First-principles data

| Compound | Space group | System | Method | Result |
|---|---|---|---|---|
| W2MoSi6 | C2/m, #12 | +1% biaxial strain in the (010) plane, other dimensions held | MACE-MPA-0 (machine-learned potential) | energy relative to the unstrained structure 5.776 meV per atom; average in-plane normal stress (+ tensile, − compressive) 6.676 GPa |
| copper indium diselenide | P-4m2, #115 | at 1.5 GPa | vdW-DF2 | softest optical mode frequency at q = 0 (negative if unstable) 45.53 cm^-1 |
| Ta3Al3C5 | P63/mmc, #194 | at 5 GPa | PET-OMAD-S (machine-learned potential) | mean atomic volume 10.8 Å³ per atom |
| ordered GeSe0.25S0.75 | Pm-3m, #221 | - | PET-MAD-S 1.6 (machine-learned potential) | mean atomic volume 20.6 Å³ per atom |